First-principles data

Nb₄GaC₂ [#63], dilute Mg solute
functional: r2SCAN
ΔH_sol(Mg): 0.83 eV
solution enthalpy ΔH_sol of Mg at the solid solubility limit: 0.83 eV
Mg-induced volume change per dopant atom: 1.2 Å³

Hf₃Zr₂N₄ [#12], dilute Mg solute
functional: r2SCAN
ΔH_sol(Mg): 1.06 eV
solution enthalpy ΔH_sol of Mg at the solid solubility limit: 1.06 eV
Mg-induced volume change per dopant atom: -1.8 Å³

Ti₃N [#167], dilute Mg solute
functional: r2SCAN
ΔH_sol(Mg): 1.54 eV
solution enthalpy ΔH_sol of Mg at the solid solubility limit: 1.54 eV
Mg-induced volume change per dopant atom: 1.5 Å³

Hf₃N [#167], dilute Mg solute
functional: r2SCAN
ΔH_sol(Mg): 1.44 eV
solution enthalpy ΔH_sol of Mg at the solid solubility limit: 1.44 eV
Mg-induced volume change per dopant atom: -1.4 Å³

Mo₃N₂ [#166], dilute Mg solute
functional: r2SCAN
ΔH_sol(Mg): -0.97 eV
solution enthalpy ΔH_sol of Mg at the solid solubility limit: 1.12 eV
Mg-induced volume change per dopant atom: 0.1 Å³

ScTi₄N₆ [#63], dilute Mg solute
functional: r2SCAN
ΔH_sol(Mg): -2.08 eV
solution enthalpy ΔH_sol of Mg at the solid solubility limit: 0.20 eV
Mg-induced volume change per dopant atom: 0.2 Å³

Ti₂Rh₅Al [#55], dilute Mg solute
functional: r2SCAN
ΔH_sol(Mg): -0.52 eV
solution enthalpy ΔH_sol of Mg at the solid solubility limit: 0.57 eV
Mg-induced volume change per dopant atom: 0.9 Å³

MoGe2 [Pnma], dilute Mg solute
functional: r2SCAN
ΔH_sol(Mg): 1.11 eV
solution enthalpy ΔH_sol of Mg at the solid solubility limit: 1.57 eV
Mg-induced volume change per dopant atom: 3.4 Å³